First-principles data

Task: estimate the LDA result for rock-salt ScN [Fm-3m] (+0.75% biaxial strain in the (110) plane).
Answer: electronic density of states near the Fermi level (within about 0.2 eV) 0.033 states/eV per atom, elastic strain energy 1.913 meV per atom and average in-plane stress (σxx + σyy)/2 (tensile > 0) 3.823 GPa

Task: estimate the PBEsol result for MoRe2B4 [Immm, no. 71] (fixed MoMn2B4 cell).
Answer: electronic density of states near the Fermi level (within about 0.2 eV) 0.434 states/eV per atom

Task: estimate the LDA result for CoAu4Cu5 [P3m1].
Answer: electronic density of states near the Fermi level (within about 0.2 eV) 0.518 states/eV per atom, spin polarization near EF -40.06 % and highest spin moment of any atom 1.821 μB

Q: What does BEEF-vdW give for Au2CdGeS4 [Amm2, no. 38]?
A: The electronic density of states near the Fermi level (within about 0.2 eV) is 0.339 states/eV per atom.

Task: estimate the LDA result for ordered In0.4Ga0.6As0.4Sb0.6 [R3m, no. 160] (fixed In2Ga3P2Sb3 cell).
Answer: electronic density of states near the Fermi level (within about 0.2 eV) 0.041 states/eV per atom

Q: What does OFR2 give for L12 Fe3Ga (-1% [110] uniaxial strain)?
A: The electronic density of states near the Fermi level (within about 0.2 eV) is 0.446 states/eV per atom, the average Fermi velocity is 3.000 10⁵ m/s, the spin polarization near EF is -31.98 %, the highest spin moment of any atom is 2.400 μB, the elastic strain energy is 0.918 meV per atom and the uniaxial normal stress (compression negative) is -1.787 GPa.
Experimentally, unstrained Fe3Ga (Fm-3m) has an ordered moment of 1.5 μB (for Fe, 298 K, site A).

Q: What does LDA give for UCo2Ge2 [I4/mmm, no. 139] (+2.4% (001) biaxial strain, out-of-plane dimension fixed) (remark: doubtful: the run may have ended in a false, metastable or unconverged electronic or spin state)?
A: The electronic density of states near the Fermi level (within about 0.2 eV) is 2.127 states/eV per atom, the spin polarization near EF is -14.84 %, the highest spin moment of any atom is 0.729 μB, the elastic strain energy is 24.79 meV per atom and the average in-plane stress (σxx + σyy)/2 (tensile > 0) is 8.148 GPa.

Task: estimate the TM result for MnCo2Ge [Fm-3m] (+2% biaxial strain in the (111) plane, other dimensions held).
Answer: electronic density of states near the Fermi level (within about 0.2 eV) 0.344 states/eV per atom, average Fermi velocity 4.771 10⁵ m/s, spin polarization near EF 96.31 % and highest spin moment of any atom 3.065 μB
Experiment gives unstrained MnCo2Ge (L21, Fm-3m) an ordered moment of 3.6 μB (for Mn).

Task: estimate the LDA result for Ti5WRu4 [P4/mmm, no. 123] (fixed V5WRu4 cell).
Answer: electronic density of states near the Fermi level (within about 0.2 eV) 0.510 states/eV per atom

Task: estimate the LDA result for TaW2Cu [Fm-3m, no. 225].
Answer: electronic density of states near the Fermi level (within about 0.2 eV) 0.899 states/eV per atom

Q: What does r²SCAN give for MoNi7 [P-6m2] (+0.5% biaxial strain in the (0001) plane)?
A: The electronic density of states near the Fermi level (within about 0.2 eV) is 1.099 states/eV per atom, the elastic strain energy is 0.778 meV per atom and the average in-plane stress (σxx + σyy)/2 (tensile > 0) is 2.201 GPa.

Q: What does r²SCAN give for AgAu5In2 [Pmm2, no. 25] (fixed CoAu5In2 cell)?
A: The electronic density of states near the Fermi level (within about 0.2 eV) is 0.301 states/eV per atom.

Q: What does HSE06 give for Ni3Fe [Pmmn]?
A: The electronic density of states near the Fermi level (within about 0.2 eV) is 0.283 states/eV per atom, the spin polarization near EF is -18.62 % and the highest spin moment of any atom is 3.402 μB.
In experiments on Ni3Fe (Pm-3m), the ordered moment is 3 μB (for Fe, ordered alloy, approximate value, neutron scattering).

Task: estimate the mBEEF result for La2Ru4GeSb3 [P-4m2, no. 115] (fixed La2Ni4GeSb3 cell) (remark: doubtful).
Answer: electronic density of states near the Fermi level (within about 0.2 eV) 0.597 states/eV per atom

Task: estimate the r²SCAN result for Ni2Ge [P-62m, no. 189] (fixed Pt2Ge cell).
Answer: electronic density of states near the Fermi level (within about 0.2 eV) 0.470 states/eV per atom

Task: estimate the r²SCAN result for Ag5PdAl [P1, no. 1] (external pressure of 16 GPa).
Answer: electronic density of states near the Fermi level (within about 0.2 eV) 0.272 states/eV per atom